Computed values

clean tungsten (110) surface, Si2Cl6 adsorbed on a full inhibitor layer of aniline (bound by aniline → C6H6N* + ½ H2; 2.0 per nm²), 1.48 nm² supercell / rev-vdW-DF2//r2SCAN+rVV10 (remark: not checked against measurements) / molecular adsorption energy (negative if bound): -2.17 eV
amorphous SiO2 after drying, with exposed, strained Si and a free OH coverage of 1.4 per nm², HfCl4 adsorbed on a full inhibitor layer of aniline (bound by aniline → C6H6N* + H*; 1.4 per nm²), 1.45 nm² supercell / HSE06-D3(BJ)//r2SCAN+rVV10 (remark: not checked against measurements; one patch of a glass that a learned potential made; the slab has a lower form) / molecular adsorption energy (negative if bound): -1.32 eV
clean molybdenum (110) surface, MoO2Cl2 adsorbed on a full inhibitor layer of 1-hexyne (bound by BuCCH → C6H9* + ½ H2; 5.9 per nm²), 1.54 nm² supercell / optB88-vdW//r2SCAN+rVV10 (remark: not checked against measurements) / molecular adsorption energy (negative if bound): -0.54 eV
a-Si3N4 slab terminated by NH2 (4.3 nm⁻²) and NH (4.3 nm⁻²), tricarbonyl(trimethylenemethane)ruthenium adsorbed on a full inhibitor layer of benzoic acid (bound by PhCOOH + NH2* → C7H5O2* + NH3; 4.3 per nm²), 1.16 nm² supercell / optB88-vdW//r2SCAN+rVV10 (remark: not checked against measurements; one patch of a glass that a learned potential made; the slab has a lower form) / molecular adsorption energy (negative if bound): -0.67 eV